{"formula": "ScSbTe", "sg": "P4/nmm", "case": "on the lattice of ScSbSe", "xc": "SOGGA", "density of states within about 0.2 eV of the Fermi energy [states/eV per atom]": 0.353}
{"formula": "β-GaCo", "xc": "LAK", "remark": "doubtful: the average over energy may be far from the value at the Fermi level itself, and can even change the other way", "density of states within about 0.2 eV of the Fermi energy [states/eV per atom]": 0.580, "⟨v_F⟩ [10⁵ m/s]": 2.433}
{"formula": "D019 titanium trialuminide", "xc": "HSE", "density of states within about 0.2 eV of the Fermi energy [states/eV per atom]": 0.418}
{"formula": "WYO4", "sg": "Cmmm, no. 65", "case": "(001) in-plane biaxial strain of -3%, no out-of-plane cell relaxation", "xc": "BEEF-vdW", "density of states within about 0.2 eV of the Fermi energy [states/eV per atom]": 0.422, "ΔE vs. the undeformed cell [meV per atom]": 30.23, "mean biaxial stress (tension positive) [GPa]": -12.37}
{"formula": "CuLaSi", "sg": "P63/mmc, no. 194", "xc": "WC", "density of states within about 0.2 eV of the Fermi energy [states/eV per atom]": 0.540}
{"formula": "Mo4GeC2Sb", "sg": "P-6m2", "case": "on the lattice of Nb4GeC2Sb", "xc": "HSE", "density of states within about 0.2 eV of the Fermi energy [states/eV per atom]": 0.475}
{"formula": "Rh3Ca2P", "sg": "R-3m, no. 166", "xc": "DFT-LDA", "density of states within about 0.2 eV of the Fermi energy [states/eV per atom]": 0.521}
{"formula": "GaInCa6O2", "sg": "Fm-3m, no. 225", "case": "P = 2 GPa", "xc": "HSE", "density of states within about 0.2 eV of the Fermi energy [states/eV per atom]": 0.582}
{"formula": "W2CuCoP4", "sg": "P-3m1, no. 164", "xc": "HISS+SOC", "density of states within about 0.2 eV of the Fermi energy [states/eV per atom]": 0.310}
{"formula": "InPt2Sr2", "sg": "Immm, no. 71", "xc": "r²SCAN", "density of states within about 0.2 eV of the Fermi energy [states/eV per atom]": 0.521, "ħω_p (directional average) [eV]": 3.984, "⟨ρλ⟩ (orientational average) [10⁻¹⁶ Ω m²]": 18.91}
{"formula": "Ni2SrBaSi2", "sg": "P4mm, no. 99", "xc": "rev-vdW-DF2", "density of states within about 0.2 eV of the Fermi energy [states/eV per atom]": 0.676}
{"formula": "merenskyite (palladium ditelluride)", "case": "under uniaxial strain of +1% in the [11-20] direction", "xc": "GGA-PBEsol", "density of states within about 0.2 eV of the Fermi energy [states/eV per atom]": 0.487, "⟨v_F⟩ [10⁵ m/s]": 6.602, "ΔE vs. the undeformed cell [meV per atom]": 0.614, "tension-positive uniaxial stress [GPa]": 0.827}
{"formula": "ε-iron", "case": "biaxially strained by +1.5% in the (11-20) plane", "xc": "r2SCAN-L", "density of states within about 0.2 eV of the Fermi energy [states/eV per atom]": 1.313, "⟨v_F⟩ [10⁵ m/s]": 3.485, "ΔE vs. the undeformed cell [meV per atom]": 7.803, "mean biaxial stress (tension positive) [GPa]": 9.002}
{"formula": "NiTiSi", "sg": "P4/nmm, no. 129", "case": "in the ZrNiSi lattice", "xc": "DFT-LDA", "density of states within about 0.2 eV of the Fermi energy [states/eV per atom]": 0.608}
{"formula": "Al2Fe7", "sg": "P-3m1, no. 164", "case": "(0001) in-plane biaxial strain of +3.6%, no out-of-plane cell relaxation", "xc": "r²SCAN", "density of states within about 0.2 eV of the Fermi energy [states/eV per atom]": 0.494, "spin polarization around the Fermi energy [%]": -37.69, "largest atomic spin magnetic moment [μ_B]": 2.784, "ΔE vs. the undeformed cell [meV per atom]": 35.22, "mean biaxial stress (tension positive) [GPa]": 12.02}
{"formula": "ZnNiRhCa2", "sg": "Imm2, no. 44", "case": "P = 9 GPa", "xc": "HSE", "density of states within about 0.2 eV of the Fermi energy [states/eV per atom]": 0.297}
{"formula": "Fe2YGeSi", "sg": "I4mm, no. 107", "case": "(001) in-plane biaxial strain of +1.5%, no out-of-plane cell relaxation", "xc": "r2SCAN+SOC", "density of states within about 0.2 eV of the Fermi energy [states/eV per atom]": 0.947}
{"formula": "Al5N2P2Sb", "sg": "R3m, no. 160", "xc": "r²SCAN", "remark": "doubtful", "density of states within about 0.2 eV of the Fermi energy [states/eV per atom]": 0.186}
{"formula": "Sc2La2Si2N", "sg": "I4/mmm, no. 139", "xc": "HSE", "density of states within about 0.2 eV of the Fermi energy [states/eV per atom]": 0.628, "isotropic shear modulus μ (Hill approximation) [GPa]": 58.41, "E_VRH [GPa]": 143.3, "c11 [GPa]": 187.1, "c12 [GPa]": 61.62, "c13 [GPa]": 33.87}
{"formula": "Ge5Si2C", "sg": "P3m1, no. 156", "xc": "WC", "density of states within about 0.2 eV of the Fermi energy [states/eV per atom]": 0.086}
{"formula": "ordered In0.5Al0.5Au", "sg": "P4/mmm, no. 123", "xc": "r²SCAN", "density of states within about 0.2 eV of the Fermi energy [states/eV per atom]": 0.364, "⟨v_F⟩ [10⁵ m/s]": 11.10}
{"formula": "SnZnAg2", "sg": "I-4m2, no. 119", "xc": "optB88-vdW", "density of states within about 0.2 eV of the Fermi energy [states/eV per atom]": 0.358, "⟨v_F⟩ [10⁵ m/s]": 9.764}
{"formula": "manganese phosphide (MnP)", "sg": "Cmcm, no. 63", "xc": "WC", "density of states within about 0.2 eV of the Fermi energy [states/eV per atom]": 0.757, "⟨v_F⟩ [10⁵ m/s]": 1.853}
{"formula": "GaZnTiLi", "sg": "Pmmm, no. 47", "case": "in the MgTiZnGa lattice", "xc": "AM05", "density of states within about 0.2 eV of the Fermi energy [states/eV per atom]": 0.634, "⟨v_F⟩ [10⁵ m/s]": 3.472}